PBEsol on HSE06 geometries gives Cu on the La site in hexagonal La<sub>2</sub>O<sub>3</sub> (charge +2, spin 1, about C1 symmetry, nucleus: La with 7 O at 2.29 to 2.70 Å, 2.69 Å from the atom with the most spin) (remark: a lower, rearranged state exists; the isotropic part lacks core polarization) an A<sub>iso</sub>(¹³⁹La) of -13.8 MHz and an anisotropic ¹³⁹La hyperfine coupling constant b (A∥ = a + 2b) of 12.6 MHz.